DFT results

Compound	System	Functional	Result
gaseous Se(NH2)⁺	singlet, cation of: amidoselenium	ωB97X-D3(BJ)	Se-N distance 1.696 Å
gaseous Se(NH2)2	-	PBE0-D3(BJ)	Se-N distance (centre to ligand) 1.830 Å; intrinsic atomic orbital charge on the central Se 0.46 e; Bader charge on the central Se 0.75 e